According to r2SCAN ΔSCF on r2SCAN+rVV10 geometries, a surface Zn atom (bonded to 3 O, and to Cl of the adsorbate; 0.6 Å below the adsorbate-free surface's top heavy atom) beside intact adsorbed ZnCl2 on amorphous InGaZnO4 with 6.9 OH groups/nm² (areal coverage of 0.86 per square nanometer) (remark: its lab check passed, but had no case like this; one small patch, and a learned potential made the glass; the surface is metastable, as it has a lower form; a bond of the surface opens) has a zinc 2p3/2 core-electron binding energy shift (ΔCEBE) from the same level in the substrate of 0.69 eV, an initial-state Zn 2p3/2 chemical shift referenced to the substrate signal of 0.33 eV and a final-state term of ΔEB(Zn 2p3/2) relative to the substrate peak of 0.36 eV.
At the PBEsol ΔSCF on r2SCAN+rVV10 geometries level, a surface Zn atom (bonded to 3 O, and to O of the adsorbate; 1.4 Å below the adsorbate-free surface's top heavy atom; one of 2 alike) beside reacted acetylacetone (enol) (split into C5H7O2 (on Zn) and H (on O)) on hydroxylated wurtzite ZnO(0001), with 5.6 bridging OH per nm² (coverage 0.92 per nm²) (remark: the slab has an unscreened polarization field; the slab's own field lowers the top's lines by roughly 0.2 eV against the substrate's; other products may be lower) shows a zinc 2p3/2 core-electron binding energy shift (ΔCEBE) from the same level in the substrate of 0.13 eV.
At the r2SCAN ΔSCF on r2SCAN+rVV10 geometries level, a Zn atom (bonded to 2 C, and to 3 Mo of the surface) of intact adsorbed ZnEt2 on Mo(110) slab with a p(2×1) array of O adatoms in threefold-coordinated hollows (½ monolayer) (areal coverage of 0.89 per square nanometer) (remark: not checked against measurements; at best metastable, as a reacted form is lower) shows a core-level Zn 2p3/2 binding-energy shift (relative to Zn bonded to 2 C in gaseous ZnEt2, after adding the adsorbate-free surface's work function) of -2.10 eV, an initial-state part of the Zn 2p3/2 shift (relative to Zn bonded to 2 C in gaseous ZnEt2, after adding the adsorbate-free surface's work function) of 1.17 eV and a final-state (screening) part of the Zn 2p3/2 shift (relative to Zn bonded to 2 C in gaseous ZnEt2, after adding the adsorbate-free surface's work function) of -3.27 eV.
At the PBEsol ΔSCF on r2SCAN+rVV10 geometries level, a Zn atom (in C2H5Zn; bonded to C, and to 2 O of the surface) of the adsorbed product of the step O-H* + ZnEt2 → O-ZnEt* + C2H6 on OH-terminated anatase TiO2(001) (4.7 terminal OH nm⁻²) (areal coverage of 0.78 per square nanometer) (remark: not checked against measurements; the real surface's full reconstruction is left out; the product may have lower forms) shows a core-level Zn 2p3/2 binding-energy shift (relative to Zn bonded to 2 C in gaseous ZnEt2) of -1.05 eV.
At the PBEsol ΔSCF on r2SCAN+rVV10 geometries level, a Zn atom (in C2H5Zn; bonded to C, and to 3 Ru of the surface) of the adsorbed product of the step ZnEt2 → ZnEt* + Et* on bare Ru(0001) (coverage 0.99 per nm²) (remark: not checked against measurements; the product may have lower forms) shows a core-level Zn 2p3/2 binding-energy shift (relative to Zn bonded to 2 C in gaseous ZnEt2, after adding the adsorbate-free surface's work function) of -2.34 eV.
At the RPBE ΔSCF on r2SCAN+rVV10 geometries level, a Zn atom (bonded to 2 Cl) of gaseous zinc dichloride (ZnCl2) (isolated molecule) (remark: its lab check passed, but lacked some of these elements) shows a core-level Zn 2p3/2 binding-energy shift (relative to Zn bonded to 2 C in gaseous ZnMe2) of 1.97 eV.
According to RPBE ΔSCF on r2SCAN+rVV10 geometries, a Zn atom (bonded to 2 C, and to 2 Si and Ni of the surface) of intact adsorbed ZnMe2 on bare NiSi(010), in the setting Pnma, whose b is the shortest axis (coverage 0.89 per nm²) (remark: not checked against measurements; the thin slab distorts; the surface is metastable, as it has a lower form; at best metastable, as a reacted form is lower) has a core-level Zn 2p3/2 binding-energy shift (relative to Zn bonded to 2 C in gaseous ZnMe2, after adding the adsorbate-free surface's work function) of -2.89 eV.